Simulation summary

ωB97M-V/SMD//B3LYP-D4 predicts that the reaction in which HF cleaves the Ge–N bond of GeF3-NHGe(OH)3, a model fragment of an oxidised germanium nitride surface, in an aqueous medium (3 additional explicit H₂O, etchant at 1 mol L⁻¹, associative reaction path) (remark: this method missed its lab check) has an activation free energy at 25 °C (largest rise from the reactants or any earlier minimum, on or off the pathway) of 57.0 kJ mol⁻¹ and a base-10 logarithm of the per-bond Eyring rate in s⁻¹ at 25 °C and an etchant concentration of 1 mol L⁻¹ of 2.8.
HSE06 gives Pt_C in carbon (Fd-3m, #227) (charge -1, spin 3/2, about Td symmetry, nucleus: C with 4 C at 1.54 to 1.56 Å, 2.96 Å from the atom with the most spin, mean of 12 alike) a smallest-magnitude principal component of the carbon-13 HFC tensor of 4.44 MHz, a ¹³C hyperfine tensor eigenvalue with the second-largest absolute value of 5.30 MHz, a largest-magnitude principal value of the ¹³C hyperfine tensor of 5.87 MHz and a core-polarization contribution to the ¹³C isotropic hyperfine coupling constant of -0.61 MHz.
r²SCAN on HSE06 geometries predicts that the Cl_O–Li_Ga complex in β-gallium oxide (charge 0, spin 1/2, on the Ga site with 4 O at a mean 1.84 Å and the O site with 3 Ga at a mean 1.91 Å, about C1 symmetry, nucleus: Ga with 4 O at 1.82 to 1.89 Å, 1.89 Å from the atom with the most spin) (remark: the isotropic part lacks core polarization; in a test radical the isotropic part was over 25% off the all-electron value) has a ⁶⁹Ga isotropic hyperfine coupling of -77.9 MHz and a ⁶⁹Ga anisotropic hyperfine parameter b (A∥ = a + 2b) of 1.51 MHz.
HSE06-D3(BJ)//r²SCAN+rVV10 with a ωB97M-V cluster correction gives the etch step (*O)3Si(OH) + HF(g) + H2O(g) → (*O)3SiF + H2O(g) + H2O(g) (HF replacing OH, with H2O as the proton's relay) on amorphous SiO2 with 2.1 OSiMe3 and 2.1 OH per nm² (at the Si that starts bonded to O at 1.60, O at 1.61, O at 1.62 and O at 1.65 Å, whose 1.62 Å bond breaks, 1.45 nm² cell) (remark: not checked against measurements; one patch of a glass that a learned potential made; one site of one small amorphous model) a total binding energy of the two coadsorbed reactants relative to the free molecules and surface (negative if bound) of -1.07 eV, a ΣE(isolated products) − ΣE(isolated reactants) of 0.00 eV, a ΔE (separated reactants → adsorbed products) of -1.08 eV and a product desorption energy (total for both gas molecules) of 1.07 eV.
ωB97X-D3(BJ) gives gaseous Al(CH3S)F2 a dipole moment of 2.20 D.
PW6B95-D3(BJ)//ωB97X-D3(BJ) gives the gas-phase ligand-exchange reaction TiHF3 + BH3 → TiH2F2 + BH2F (remark: not checked against measurements) a heat of reaction ΔH at 298 K of 63.6 kJ mol⁻¹.
r²SCAN+rVV10 predicts that 4H-SiC(000-1) (top C atoms each bonded to one H) after replacing 6.1 H/nm² with I (simulation cell with a 0.98 nm² cross-section parallel to the surface) (remark: on the hexagonally stacked one of this polytype's two terraces; this method missed its lab check on level shifts) has an E_v of the slab's upper half relative to E_vac of -4.75 eV and a LUMO energy of the top half of the slab with respect to the vacuum level of -2.78 eV.
harmonic transition-state theory on RPBE//rev-vdW-DF2 gives the reaction Ir(acac)(CO)2* → Ir(CO)2* + acac* on Ir(111) precovered with 3.7 NH per nm² (1.61 nm² cell, acac: acetylacetonate) (remark: the layer has a lower arrangement that the search missed; the barrier may be far too high, as the path may not begin at the reactant's lowest pose; the layer rearranges into a higher form than its reference, and a lower one may exist; the search may have missed a lower arrangement of the layer; DFT didn't follow the whole path; may be too fast, as any rise to the separated fragments isn't counted) a log10 k_f(200 °C) in s⁻¹ of -4.8, a log10 k_f(300 °C) in s⁻¹ of -1.6, a log10 k_f(400 °C) in s⁻¹ of 0.6 and a decadic logarithm of the reactive sticking coefficient at 300 °C in the absence of blocking by the layer of -17.4.
r²SCAN-D4/SMD//B3LYP-D4 with no outer waters predicts that the aqueous conversion of [Ru(C3H3O4)(H2O)4]⁺ (octahedral, singlet, ligand bound by 2 carboxyl O, protonated at carboxyl O) to [Ru(C3H3O4)(H2O)5]⁺ (octahedral, singlet, ligand bound by 1 carboxyl O, protonated at carboxyl O) (balanced by liquid water; ligand, in any protonation state: malonate) (remark: not checked against measurements) has a standard ΔG at 25 °C of 7.4 kJ mol⁻¹.
PBEsol on r²SCAN+rVV10 geometries predicts that a free-standing (001) slab of polar orthorhombic (Pca21) ZrO2 with 6 cation layers (polar axis along c, 1×2 supercell (53 Å²) with 2 OH⁻ adsorbed on the positive surface and 2 H⁺ on the negative surface, 2 Sm substituting for Zr and 1 oxygen vacancy, dopants in the outermost cation layer of the negative polar surface) (remark: the same calculation in r2SCAN+rVV10 missed its lab check; the doped film is only metastable with the dopants in the middle; includes a rearrangement of a face with the dopants in the middle) has a segregation energy from the film center, negative if favorable of -0.366 eV per Sm.
rev-vdW-DF2 predicts that the band of the C-C stretch of CH3 bonded to C (mixed with the rock of CH3 bonded to C; the higher in wavenumber of 2 such; one mode per cell) at the reacting site before the step O-AlMe(OiPr)* + H2O → O-Al(OH)(OiPr)* + CH4 (earlier: AlMe2(OiPr) monomer binds at O-H and loses Me as CH4) on amorphous InGaZnO4 with 6.9 OH/nm² (cell covering 1.2 square nanometres) (remark: one small patch, and a learned potential made the glass) has an average bond length for the stretching mode of 1.521 angstrom.
HSE06 predicts that N_O in m-zirconia (3-coordinate O site, mean O–Zr bond length 2.09 Å, spin-only moments 0 μB (charge +1) and 1 μB (charge 0)) (remark: one charge is never the lowest (negative U); a lower electronic state was found; one vibration describes it poorly; the host also self-traps holes; from an extrapolated curve; such barriers missed their lab check, and real ones can be far lower) has a Marcus-theory energy barrier to hole capture, initial charge 0 of 0.09 eV.